We ran r2SCAN+rVV10 with HSE06 band edges on a film of hexagonal TaB2(10-12) on chalcopyrite-type CuPN2(101) (remark: this method failed a lab check: a barrier's change between two metals on one substrate) and found that its electron barrier is 1.91 eV and its hole barrier is 1.38 eV. When Im-3m Nb(100) on Cmc21 Ca3Ti2O7(100) is calculated with r2SCAN+rVV10 with HSE06 band edges (remark: this method failed a lab check: a barrier's change between two metals on one substrate), the electron barrier is 0.272 eV and the hole barrier is 3.76 eV. When the LaSi2–Cd2SeTe(001) interface is calculated with r2SCAN with HSE06 band edges (remark: this method failed a lab check: a barrier's change between two contacts on one III–V crystal; this method failed a lab check: a barrier's change between two nitrides or other such compounds on Si or Ge), the electron barrier is -0.453 eV and the hole barrier is 1.55 eV. We ran r2SCAN+rVV10 with HSE06 band edges on a V(110) coating on LaScO3(010) (orthorhombic perovskite type) and found that its electron barrier is 1.94 eV. We ran r2SCAN+rVV10 with HSE06 band edges on a film of hexagonal Hf(0001) on orthorhombic CdP2(100) (remark: this method failed a lab check: a barrier's change between two metals on one substrate) and found that its electron barrier is 1.02 eV and its hole barrier is 1.10 eV. We ran r2SCAN+rVV10 with HSE06 band edges on Fd-3m HfW2(100) on Pmc21 AlInN2(010) [wurtzite (10-10)] (remark: this method failed a lab check: a barrier's change between two metals on one substrate) and found that its electron barrier is 0.411 eV and its hole barrier is 2.10 eV. We ran r2SCAN+rVV10 with HSE06 band edges on Cmcm ScSi(010) on P42/mbc PdSe(100) (remark: this method failed a lab check: a barrier's change between two metals on one substrate) and found that its electron barrier is 0.226 eV and its hole barrier is 0.683 eV. We ran r2SCAN+rVV10 with HSE06 band edges on a film of delafossite PtCoO2(01-12) on SiC(110) [F-43m] (remark: this method failed a lab check: a barrier's change between two metals on one substrate) and found that its electron barrier is 0.581 eV and its hole barrier is 1.64 eV. We ran r2SCAN+rVV10 with HSE06 band edges on the Pt3Sn(111)/1L-HfS2 junction (remark: this method failed a lab check: a barrier's change between two contacts, against spectra) and found that its electron barrier is 0.467 eV and its hole barrier is 1.59 eV. When P63/mmc Ti2GaN(0001) on I-42d MgSiAs2(110), fit 2 is calculated with r2SCAN+rVV10 with HSE06 band edges (remark: this method failed a lab check: a barrier's change between two metals on one substrate), the electron barrier is 0.379 eV and the hole barrier is 1.38 eV. When a film of face-centered cubic Pb(111) on tetragonal HgCdTe2(112) [zincblende (110)] is calculated with r2SCAN+rVV10 with HSE06 band edges (remark: this method failed a lab check: a barrier's change between two metals on one substrate), the electron barrier is -0.0980 eV and the hole barrier is 0.530 eV. When a film of cubic CoSi2(111) on hexagonal GaN(0001)A is calculated with r2SCAN+rVV10 with HSE06 band edges (remark: this method failed a lab check: a barrier's change between two metals on one substrate), the electron barrier is 0.938 eV and the hole barrier is 2.26 eV. We ran r2SCAN+rVV10 with HSE06 band edges on a film of rutile-type IrO2(100) on t-ZrO2(100) (remark: this method failed a lab check: a barrier's change between two metals on one substrate) and found that its electron barrier is 2.72 eV and its hole barrier is 2.97 eV. When Pm-3m ThTe(110) on P43212 ZnP2(001) is calculated with r2SCAN+rVV10 with HSE06 band edges (remark: this method failed a lab check: a barrier's change between two metals on one substrate), the electron barrier is 0.719 eV and the hole barrier is 1.41 eV. When Fd-3m LaRh2(111) on C2/m Ga4GeO8(20-1) is calculated with r2SCAN+rVV10 with HSE06 band edges (remark: this method failed a lab check: a barrier's change between two metals on one substrate), the electron barrier is 0.333 eV and the hole barrier is 3.92 eV. When a film of cubic Laves phase LuIr2(100) on layered perovskite Ca3Ti2O7(100) is calculated with r2SCAN+rVV10 with HSE06 band edges (remark: this method failed a lab check: a barrier's change between two metals on one substrate), the electron barrier is 0.350 eV and the hole barrier is 3.68 eV. When a film of cubic RuAl(100) on B1 MgO(100) is calculated with r2SCAN+rVV10 with HSE06 band edges (remark: this method failed a lab check: a barrier's change between two metals on one substrate), the electron barrier is 3.16 eV and the hole barrier is 3.54 eV. When the Ti(0001)/1L-PdS2 junction is calculated with r2SCAN+rVV10 with HSE06 band edges (remark: the sheet didn't stay whole; this method failed a lab check: a barrier's change between two contacts, against spectra), the electron barrier is 1.34 eV and the hole barrier is 0.897 eV. We ran r2SCAN+rVV10 with HSE06 band edges on a film of tetragonal Nb5Si3(110) on antifluorite K2Te(111), fit 2 (remark: this method failed a lab check: a barrier's change between two metals on one substrate) and found that its electron barrier is -0.121 eV and its hole barrier is 2.90 eV. When a film of face-centered cubic Al(100) on rhombohedral Ba2NF(10-14) is calculated with r2SCAN+rVV10 with HSE06 band edges (remark: this method failed a lab check: a barrier's change between two metals on one substrate), the electron barrier is 0.342 eV and the hole barrier is 1.50 eV. When a film of NaCl-type InTe(111) on M'-type GdTaO4(001) is calculated with r2SCAN+rVV10 with HSE06 band edges (remark: this method failed a lab check: a barrier's change between two metals on one substrate; 4f levels left out), the electron barrier is 1.49 eV and the hole barrier is 4.11 eV. We ran r2SCAN+rVV10 with HSE06 band edges on a film of cubic RuAl(110) on cubic MgAl2O4(110) (remark: this method failed a lab check: a barrier's change between two metals on one substrate) and found that its electron barrier is 3.33 eV and its hole barrier is 3.94 eV. When a film of 3C-Ag(100) on orthorhombic CuSbS2(001) is calculated with r2SCAN+rVV10 with HSE06 band edges (remark: this method failed a lab check: a barrier's change between two metals on one substrate), the electron barrier is 0.778 eV and the hole barrier is 0.862 eV. We ran r2SCAN+rVV10 with HSE06 band edges on a film of rhombohedral Ni3Se2(11-20) on ferroelectric orthorhombic HfO2(110), fit 2 (remark: this method failed a lab check: a barrier's change between two metals on one substrate) and found that its electron barrier is 2.49 eV and its hole barrier is 3.55 eV.